Calculated properties

1. ordered BaSr0.5Ca3.5Mg [I4mm]: PET-OMat-S (machine-learned potential) lowest zone-centre optic mode frequency (negative when imaginary) 42.29 cm^-1
2. K2AuCuSe2 [C2/m]: PBEsol lowest zone-centre optic mode frequency (negative when imaginary) 22.95 cm^-1, mean electronic dielectric constant ε∞ 5.543, static refractive index n(0) averaged over directions 2.354
3. SnSiGe2 [Pm], +2% uniaxial strain along [010]: PBEsol lowest zone-centre optic mode frequency (negative when imaginary) 43.73 cm^-1
4. Ga1 O4 V1 [I-4], pressure: 6 GPa: r2SCAN lowest zone-centre optic mode frequency (negative when imaginary) 154.6 cm^-1
5. Ca1 Ga2 N4 Si1 [I-42m], pressure: 6 GPa: r²SCAN+D3(BJ) lowest zone-centre optic mode frequency (negative when imaginary) 204.3 cm^-1, mean electronic dielectric constant ε∞ 5.344, static refractive index n(0) averaged over directions 2.312, double refraction (ne − no) -0.073
6. Hg2 Se1 Te2 Zn1 [Imm2], -1.2% axial strain in the [100] direction: r2SCAN lowest zone-centre optic mode frequency (negative when imaginary) 13.49 cm^-1
7. ordered PbS0.25Se0.75 [Pmmm]: PET-MAD-S 1.6 (machine-learned potential) lowest zone-centre optic mode frequency (negative when imaginary) -45.81 cm^-1
8. ordered Cd0.5Zn0.5S0.75Te0.25 [R3m], (0001) in-plane biaxial strain of -3%, no out-of-plane cell relaxation: PBEsol lowest zone-centre optic mode frequency (negative when imaginary) 11.46 cm^-1
9. rhombohedral KNbO3 [R3m]: r2SCAN lowest zone-centre optic mode frequency (negative when imaginary) 187.0 cm^-1, average κL at 300 K 9.562 W/mK, 300 K lattice thermal conductivity (LTC) transverse to the c axis 9.715 W/mK, lattice thermal conductivity parallel to c (300 K) 9.257 W/mK, orientation-averaged phonon thermal conductivity at 300 K for isotopically pure material 9.623 W/mK [lab value: KNbO3 (orthorhombic, Amm2): thermal conductivity 4 W/(m K)]
10. Ga2AlPAs2 [Imm2]: r2SCAN lowest zone-centre optic mode frequency (negative when imaginary) 80.67 cm^-1, average κL at 300 K 34.61 W/mK, orientation-averaged phonon thermal conductivity at 300 K for isotopically pure material 35.36 W/mK
11. SrAgRhH6 [F-43m]: PET-OMAD-S (machine-learned potential) lowest zone-centre optic mode frequency (negative when imaginary) -116.2 cm^-1
12. Ge3Si2C [P3m1]: GFN1-xTB (tight binding) lowest zone-centre optic mode frequency (negative when imaginary) 55.94 cm^-1
13. fluorite CaF2, applied [110]–[001] shear of +1.12%: AM05 lowest zone-centre optic mode frequency (negative when imaginary) 250.1 cm^-1
14. Hf5TiS6 [P-62m], +2% biaxial strain in the (0001) plane: PET-OMAD-S (machine-learned potential) lowest zone-centre optic mode frequency (negative when imaginary) 112.9 cm^-1
15. RbLi2F3 [I4/mmm]: LDA lowest zone-centre optic mode frequency (negative when imaginary) 121.7 cm^-1
16. ordered Mg0.5Cd0.5Se [Pmc21]: PBEsol lowest zone-centre optic mode frequency (negative when imaginary) 33.69 cm^-1, average κL at 300 K 5.016 W/mK, orientation-averaged phonon thermal conductivity at 300 K for isotopically pure material 5.146 W/mK
17. GaNbO4 [C2/m]: r2SCAN lowest zone-centre optic mode frequency (negative when imaginary) 110.8 cm^-1, average κL at 300 K 9.125 W/mK, orientation-averaged phonon thermal conductivity at 300 K for isotopically pure material 9.142 W/mK
18. Se6 Sn2 Te1 [C2/m]: LDA lowest zone-centre optic mode frequency (negative when imaginary) 46.31 cm^-1
19. H4 Pd1 Sr1 [Immm]: HSE06 lowest zone-centre optic mode frequency (negative when imaginary) 102.7 cm^-1
20. Hf1 N2 S1 Ti1 [I4mm]: HSE06 lowest zone-centre optic mode frequency (negative when imaginary) 59.00 cm^-1
21. N2 O2 Pt1 [R-3m], pressure: 2 GPa: rVV10 lowest zone-centre optic mode frequency (negative when imaginary) 83.08 cm^-1
22. B1 ScS, -2.25% axial strain in the [001] direction: SOGGA lowest zone-centre optic mode frequency (negative when imaginary) 326.8 cm^-1
23. B11 TiAg [P4/nmm], +1.2% shear strain between [100] and [001]: HSE06 lowest zone-centre optic mode frequency (negative when imaginary) 87.69 cm^-1
24. TiPtAuLi [I-4m2], on the lattice of TiPtAuCu: PBEsol lowest zone-centre optic mode frequency (negative when imaginary) 84.77 cm^-1
25. MnSb2 [I4/mcm]: HISS lowest zone-centre optic mode frequency (negative when imaginary) 16.98 cm^-1
26. rhombohedral MoB2: PBEsol lowest zone-centre optic mode frequency (negative when imaginary) 194.2 cm^-1
27. Cl6 Ge1 Sr1 [Fm-3m]: r2SCAN lowest zone-centre optic mode frequency (negative when imaginary) -52.48 cm^-1, mean electronic dielectric constant ε∞ 2.590, static refractive index n(0) averaged over directions 1.609, double refraction (ne − no) 0.000
28. LaHfBiO6 [P312]: PBEsol lowest zone-centre optic mode frequency (negative when imaginary) 71.29 cm^-1, mean electronic dielectric constant ε∞ 4.912, static refractive index n(0) averaged over directions 2.216, double refraction (ne − no) -0.276
29. As1 Au1 Sr2 [Fm-3m], using the Ba2AuAs cell parameters: PET-OMat-S (machine-learned potential) lowest zone-centre optic mode frequency (negative when imaginary) 40.18 cm^-1
30. Sr2Cu2In [Immm]: PET-OMAD-S (machine-learned potential) lowest zone-centre optic mode frequency (negative when imaginary) 85.83 cm^-1
31. H6 Hf1 K2 [P-62m], (0001)-plane biaxial strain: +1%: PBEsol lowest zone-centre optic mode frequency (negative when imaginary) 81.48 cm^-1, mean electronic dielectric constant ε∞ 3.829, static refractive index n(0) averaged over directions 1.957, double refraction (ne − no) 0.183
32. Ge1 Pb4 S3 Se2 [I4mm], using the Pb4SnS3Se2 cell parameters: r2SCAN lowest zone-centre optic mode frequency (negative when imaginary) -115.7 cm^-1